- C₁₄H₁₈Cu₂Cl₄N₂ (space group C2/m): HSE06+D3 average distance from the Cu site to its first coordination shell 2.083 Å
- Cu3Fe2Co (space group Pm): DFT-PBEsol average distance from the Cu site to its first coordination shell 2.589 Å
- SnCu₂SbBi₂ (space group Cm): DFT-PBEsol average distance from the Cu site to its first coordination shell 2.831 Å
- Cu2InBi2 (space group P21/m): DFT-PBEsol average distance from the Cu site to its first coordination shell 2.823 Å
- Sr2Cu6Sn (space group C2/m): DFT (r2SCAN) average distance from the Cu site to its first coordination shell 2.665 Å
- Cu₆InSn₂ intermetallic (space group C2/m): DFT-PBEsol average distance from the Cu site to its first coordination shell 2.681 Å